Simulation summary

Within r²SCAN, the Fe5Zn (010) surface in Cmmm (film thickness 17.8 Å) is found to have a calculated electronic band gap of 0.00 eV. Within SevenNet-l3i5 (machine-learned potential), a neutral Sr self-interstitial in SrPt2Zn3 in P6/mmm (36-site supercell, all Δμ = 0 relative to the elemental phases) is found to have a defect formation energy of 2.33 eV. Within PET-MAD-S 1.6 (machine-learned potential), a neutral Se-on-Mo antisite (site 1 of 3) in NbMo3S4Se4 in Pmm2 (24-site supercell, all Δμ = 0 relative to the elemental phases) (remark: doubtful: it includes the strain energy of another functional's geometry) is found to have a defect formation energy of 5.65 eV. The (101) surface of Y5Sc4Rh4 in I4/m (11.8 Å film) was studied in GGA-PBEsol, where its E_surf equals 1.18 J m-2. the ScRuIn (10-10) surface in P-62m (film thickness 17.5 Å) was studied in MS1 (remark: doubtful: it includes the strain energy of another functional's geometry), where its E_surf equals 1.52 J m-2. Within GAM, Mn substituting for In (site 1 of 2) in ε-InSe in P-6m2 (1 in 16) is found to have a total spin magnetic moment of the cell of 4 Bohr magnetons and a maximum site-projected spin moment of 4.205 Bohr magnetons. Sr2PbF6 in Immm was studied in HSE06+BSE, where its binding energy of the first direct exciton equals 1.551 eV, its optical gap (lowest bright exciton) equals 5.119 eV and its BSE refractive index at 589 nm equals 1.714. Within OFR2, the Ga3N2P (100) surface in C2 (film thickness 15.2 Å) is found to have a calculated electronic band gap of 1.14 eV. Co2Ge in Pnma was studied in HSE, where its calculated electronic band gap equals 0.00 eV. In the lab, Co2Ge (hexagonal, P63/mmc) shows a band gap of 0 eV (metallic, no gap). the TaRhNiZn (100) surface in I-4m2 (film thickness 7.7 Å) was studied in HISS (remark: doubtful: it includes the strain energy of another functional's geometry), where its E_surf equals 2.52 J m-2. S substituting for P in SrFe2P4 in I4/mmm (1 in 16) was studied in r²SCAN, where its a-axis length equals 6.618 Å, its unit cell dimension c equals 5.314 Å, its mean dopant–neighbour distance over the 4 closest atoms equals 2.271 Å and its change in cell volume per atom equals 0.348 %. the Nb5GaSn2 (010) surface in C2/c (film thickness 10.6 Å) was studied in r²SCAN, where its density of electronic states g(E) within roughly 0.2 eV on either side of the Fermi level equals 0.819 states/eV per atom. the CaLa2Ni2 (100) surface in Cmmm (film thickness 4.1 Å) was studied in HSE, where its density of electronic states g(E) within roughly 0.2 eV on either side of the Fermi level equals 0.618 states/eV per atom. A neutral Al-on-Bi antisite in AlBiO4 in Cmmm (24-atom supercell) was studied in GGA-PBEsol (remark: doubtful: the moment doesn't fit the electron count, so bands are partly filled on this k-mesh), where its total spin magnetic moment of the cell equals 1.656 Bohr magnetons and its maximum site-projected spin moment equals 0.417 Bohr magnetons. Within r²SCAN, the (11-20) surface of MgYAu4Zn2 in R-3m (11.2 Å film) is found to have an average nearest-neighbor distance ⟨d_NN⟩ of 2.716 Å, a film thickness t from the outermost nuclear positions of 9.276 Å and a shortest nearest-neighbor distance of 2.660 Å. ThZrTiO6 in Cm was studied in r²SCAN, where its density equals 6.235 g cm⁻³, its average nearest-neighbor distance ⟨d_NN⟩ equals 1.999 Å, its a-axis length equals 10.28 Å, its length of lattice vector b equals 3.899 Å, its unit cell dimension c equals 7.147 Å and its ∠(a, c) of the conventional cell equals 119.7 degrees. the Mn3Al2B2 (100) surface in Cmmm (film thickness 4.3 Å) was studied in HSE (remark: doubtful: it includes the strain energy of another functional's geometry), where its E_surf equals 1.50 J m-2. A neutral I vacancy (site 3 of 4) in TeI4 in P-1 (30-atom supercell) was studied in HSE06+D3(BJ), where its total spin magnetic moment of the cell equals 1 Bohr magnetons and its maximum site-projected spin moment equals 0.354 Bohr magnetons. Cr3CoB2 in Fmm2 was studied in GGA-PBEsol, where its density of electronic states g(E) within roughly 0.4 eV on either side of the Fermi level equals 0.677 states/eV per atom. the B19 TiPd (100) surface in Pmma (film thickness 11.3 Å) was studied in r²SCAN, where its E_surf equals 1.89 J m-2. Within HSE, neutral Cu at an interstitial site in NaAlPH in P63mc (72-atom supercell) is found to have a maximum site-projected spin moment of 0.060 Bohr magnetons. Within vdW-DF, the (11-20) surface of Sr2IrZn in R3m (19.5 Å film) is found to have a WF of 2.01 eV. the Ag3PSe4 (100) surface in Pmn21 (film thickness 3.9 Å) was studied in MACE-MPA-0 (machine-learned potential), where its E_surf equals 0.29 J m-2. Within RS-DDH, wurtzite-stannite MgCu2SiS4 is found to have a calculated largest energy gap near the Fermi level of 3.192 eV and a calculated energy gap between occupied and unoccupied states of 3.192 eV. Experimentally, it has a band gap of 3.2 eV (orthorhombic).